Q: What does LAK on r2SCAN geometries give for the nearest metal to an H on metal at an O vacancy holding one H (charge -1; with two electrons trapped on metals) in amorphous mixed oxide of indium, gallium and zinc in the atomic proportions 2:1:1 (remark: such values missed their lab check; a learned potential made the glass; most sites may ionize in a larger cell; some sites aren't minima in HSE06; some sites include a lasting rearrangement of the glass; most sites are probably less stable than at charge +1)?
A: The mean absolute ⁷¹Ga quadrupolar coupling constant C_Q over 10 sites where that atom is Ga is 20.6 MHz, the minimum absolute ⁷¹Ga quadrupolar coupling constant C_Q among 10 sites where that atom is Ga is 13.5 MHz, the highest gallium-71 quadrupolar coupling magnitude C_Q across 10 sites where the atom is gallium is 27.9 MHz and the SD (1σ) of absolute ⁷¹Ga C_Q values (10 Ga sites) is 5.4 MHz.

Task: estimate the LAK on r2SCAN geometries result for a metal with a share of the trapped electrons at interstitial H (charge -1; with two electrons trapped on metals) in amorphous Ga-Zn-O with Ga:Zn = 1:1 (remark: such values missed their lab check; a learned potential made the glass; some sites may ionize in a larger cell; most sites include a lasting rearrangement of the glass).
Answer: mean absolute ⁷¹Ga quadrupolar coupling constant C_Q over 38 sites where that atom is Ga 27.2 MHz, minimum absolute ⁷¹Ga quadrupolar coupling constant C_Q among 38 sites where that atom is Ga 10.5 MHz, highest gallium-71 quadrupolar coupling magnitude C_Q across 38 sites where the atom is gallium 43.5 MHz and SD (1σ) of absolute ⁷¹Ga C_Q values (38 Ga sites) 7.1 MHz

Task: estimate the LAK on r2SCAN geometries result for a metal with a share of the trapped electrons at interstitial H (charge -1; with two electrons trapped on metals) in amorphous In-Ga-Zn oxide (In:Ga:Zn = 1:3:6) (remark: such values missed their lab check; a learned potential made the glass; some sites may ionize in a larger cell; some sites include a lasting rearrangement of the glass; most sites are probably less stable than at charge +1).
Answer: mean absolute ⁷¹Ga quadrupolar coupling constant C_Q over 11 sites where that atom is Ga 20.9 MHz, minimum absolute ⁷¹Ga quadrupolar coupling constant C_Q among 11 sites where that atom is Ga 11.3 MHz, highest gallium-71 quadrupolar coupling magnitude C_Q across 11 sites where the atom is gallium 28.0 MHz and SD (1σ) of absolute ⁷¹Ga C_Q values (11 Ga sites) 4.6 MHz

Task: estimate the r²SCAN result for the metal atom (of those within 4 Å) whose 1s level changes most at interstitial H (charge +1) in amorphous mixed oxide of indium, gallium and zinc in the atomic proportions 1:2:1 (remark: such values missed their lab check; a learned potential made the glass; some sites include a lasting rearrangement of the glass).
Answer: highest gallium-71 quadrupolar coupling magnitude C_Q across 9 sites where the atom is gallium 22.9 MHz, SD (1σ) of absolute ⁷¹Ga C_Q values (9 Ga sites) 3.7 MHz, mean absolute value of the quadrupole coupling C_Q of ⁷¹Ga at the 5 sites bonded to 4 O atoms 19.6 MHz and mean absolute value of the quadrupole coupling C_Q of ⁷¹Ga at the 4 sites bonded to 5 O atoms 16.3 MHz

Task: estimate the r²SCAN result for a metal with a share of the trapped electrons at an O vacancy (charge 0) in amorphous Ga-Zn-O with Ga:Zn = 1:2 (remark: such values missed their lab check; a learned potential made the glass; some sites include a lasting rearrangement of the glass).
Answer: mean absolute ⁷¹Ga quadrupolar coupling constant C_Q over 27 sites where that atom is Ga 19.8 MHz, minimum absolute ⁷¹Ga quadrupolar coupling constant C_Q among 27 sites where that atom is Ga 5.5 MHz, highest gallium-71 quadrupolar coupling magnitude C_Q across 27 sites where the atom is gallium 29.8 MHz, SD (1σ) of absolute ⁷¹Ga C_Q values (27 Ga sites) 7.1 MHz, mean absolute value of the quadrupole coupling C_Q of ⁷¹Ga at the 24 sites bonded to 3 O atoms 20.2 MHz and mean absolute value of the quadrupole coupling C_Q of ⁷¹Ga at the 3 sites bonded to 4 O atoms 16.9 MHz

Task: estimate the HSE06 on r2SCAN geometries result for the nearest metal to an H on metal at an O vacancy holding one H (charge -1; with two electrons trapped on metals) in am-Ga2O3 (remark: such values missed their lab check; a learned potential made the glass; some sites aren't minima in HSE06; some sites include a lasting rearrangement of the glass).
Answer: mean absolute ⁷¹Ga quadrupolar coupling constant C_Q over 24 sites where that atom is Ga 25.7 MHz, minimum absolute ⁷¹Ga quadrupolar coupling constant C_Q among 24 sites where that atom is Ga 11.8 MHz, highest gallium-71 quadrupolar coupling magnitude C_Q across 24 sites where the atom is gallium 48.8 MHz, SD (1σ) of absolute ⁷¹Ga C_Q values (24 Ga sites) 9.3 MHz, average absolute ⁷¹Ga C_Q of the 7 Ga sites with 3 O bonds and 1 H bonds 24.2 MHz and average absolute ⁷¹Ga C_Q of the 16 Ga sites with 4 O bonds and 1 H bonds 26.1 MHz